{"formula": "zinc-blende ZnSe", "sg": "F-43m", "case": "vacancy of Se next to a vacancy of Zn, in its lowest form at each charge", "xc": "HSE06 hybrid DFT", "remark": "not checked against measurements", "formation enthalpy change ΔH_f of the defect (q = -2, E_F = E_VBM) at -1.5% hydrostatic volumetric strain [meV]": -238, "ΔE_f at -2% biaxial strain in the (001) plane, lowest-energy defect orientation, q = -2, E_F = E_VBM [meV]": -414, "strain-induced shift in formation energy for the lowest-energy defect orientation, uniaxial stress along [110], -1% strain, q = -2, E_F = E_VBM [meV]": -181, "strain-induced shift in formation energy for the lowest-energy defect orientation, uniaxial stress along [110], +1% strain, q = -2, E_F = E_VBM [meV]": -16}
{"formula": "Ir(111) covered by a quarter monolayer of fcc-hollow O in a (2×2) structure", "case": "band of the bend of CH bonded to two C and Ru (mixed with the C-C stretch of CH bonded to two C and Ru; the 5th highest in wavenumber of 7 such; 7 modes per cell) at the reacting site after the step RuCp2 → C10H9Ru* + H* (RuCp2 dissociates at a C-H bond of a ring), slab model with a cell area of 1.0 nm²", "xc": "r2SCAN+rVV10", "remark": "the product may have lower forms", "fraction of the band's vibrational character from the assigned motion [%]": 67}
{"formula": "amorphous oxide with a metal composition of In:Ga:Zn = 1:2:1", "case": "Ga atom (bonded to 5 O; 3.93 Å from the defect) at an O vacancy holding two H (charge 0; as two H on metals; the missing O was bonded to 2 Ga and 1 Zn; nearest metals Zn at 1.7 Å, Ga at 1.9 Å, Ga at 2.1 Å, Ga at 3.1 Å and Zn at 3.3 Å)", "xc": "r2SCAN meta-GGA", "remark": "not checked against measurements; a learned potential made the glass; with the core hole its sign may differ", "Ga 1s binding energy shift without final-state effects, relative to the Ga average in the defect-free film [eV]": 0.23, "initial-state ΔBE(Ga 1s) vs. the same atom without the defect [eV]": -0.07}
{"formula": "hydroxylated (0001) slab of wurtzite ZnO (bridging OH: 5.6 nm⁻²)", "case": "surface O atom (bonded to H and 2 Zn; accepting an H bond from O; 0.1 Å above the adsorbate-free surface's top heavy atom) beside reacted iPrOH (split into C3H7O (on Zn) and H (on O)), θ = 0.92 nm⁻²", "xc": "HSE06 ΔSCF on r2SCAN+rVV10 geometries", "remark": "the slab has an unscreened polarization field; the slab's own field lowers the top's lines by roughly 0.2 eV against the substrate's; other products may be lower", "O 1s core-level binding energy (CLBE, from the surface's pre-adsorption vacuum level, aligned to one measured peak) [eV]": 534.62, "O 1s core-level shift with respect to the substrate line [eV]": 1.50}